DFT results

With HSE06 on r2SCAN geometries, we obtain for an In atom (bonded to 5 O; to 6 O without the defect; 2.75 Å from the defect) at interstitial H (charge -1; as a hydroxyl; nearest metals Zn at 2.7 Å, In at 2.7 Å, In at 2.8 Å, Zn at 2.8 Å and In at 3.0 Å) in amorphous In-Zn oxide (In:Zn = 1:1) (remark: such values missed their lab check, which had only other elements; a learned potential made the glass; it may ionize in a larger cell; metals trap two of the electrons, and in HSE06 such forms are almost never as stable as charge +1; includes a lasting rearrangement of the glass) a C_Q(¹¹⁵In) of -347 MHz.

Calculations on an In atom (bonded to 6 O at 2.15 to 2.28 Å) in a-InGaZnO (In:Ga:Zn = 5:1:3) (melt-quench model no. 3, without defects) with HSE06 on r2SCAN geometries (remark: such values missed their lab check, which had only other elements; a learned potential made the glass; the sign means little, as η is near 1) yield a C_Q(¹¹⁵In) of -63 MHz.